| Crystal | Space group | Case | Theory | Remark | Result |
|---|---|---|---|---|---|
| alpha-Al$_{2}$O$_{3}$ | #167 | Be-for-Al substitution (BeAl), μ$_{tot}$(q = +2) = 3 μB, μ$_{tot}$(q = +1) = 2 μB | r2SCAN meta-GGA | the spin is unsure; one charge would lose its carrier to a band; from an extrapolated curve; such values missed their lab check | ΔE$_{rel}$ at q = +2, initial geometry q = +1 0.60 eV; dimensionless Huang–Rhys coupling constant S for the defect relaxing in charge state +2 from its charge +1 geometry 8.2 |
| Si | - | C-Cl pair (C$_\text{Si}$–Cl$_\text{i}$), total magnetic moment 1 μB for q = 0 and 0 μB for q = -1, metastable configuration at q = 0 | HISS | it has rearranged away from the named sites; such values missed their lab check | ΔE$_{rel}$ at q = 0, initial geometry q = -1 0.25 eV; dimensionless Huang–Rhys coupling constant S for the defect relaxing in charge state 0 from its charge -1 geometry 15; effective phonon energy at charge 0, 0/-1 configuration coordinate 16 meV; ΔE$_{rel}$ at q = -1, initial geometry q = 0 0.29 eV; dimensionless Huang–Rhys coupling constant S for the defect relaxing in charge state -1 from its charge 0 geometry 16; effective phonon energy at charge -1, 0/-1 configuration coordinate 19 meV |
| 4H-SiC | P63mc | vanadium (V, which isn't a vacancy) on Si's site next to interstitial H, on the quasi-cubic site of Si, net spin 1 μB at charge +1 and 2 μB at charge 0 | DD-r2SCAN | such values missed their lab check | ΔE$_{rel}$ at q = +1, initial geometry q = 0 0.50 eV; dimensionless Huang–Rhys coupling constant S for the defect relaxing in charge state +1 from its charge 0 geometry 13; effective phonon energy at charge +1, +1/0 configuration coordinate 33 meV; ΔE$_{rel}$ at q = 0, initial geometry q = +1 0.52 eV; dimensionless Huang–Rhys coupling constant S for the defect relaxing in charge state 0 from its charge +1 geometry 15; effective phonon energy at charge 0, +1/0 configuration coordinate 30 meV |
| wurtzite AlN | P63mc | Mn on Al's site, net spin 2 μB at charge +2 and 3 μB at charge +1 | DD-r2SCAN | such values missed their lab check | ΔE$_{rel}$ at q = +2, initial geometry q = +1 0.75 eV; dimensionless Huang–Rhys coupling constant S for the defect relaxing in charge state +2 from its charge +1 geometry 10; effective phonon energy at charge +2, +2/+1 configuration coordinate 66 meV; ΔE$_{rel}$ at q = +1, initial geometry q = +2 0.91 eV; dimensionless Huang–Rhys coupling constant S for the defect relaxing in charge state +1 from its charge +2 geometry 12; effective phonon energy at charge +1, +2/+1 configuration coordinate 67 meV |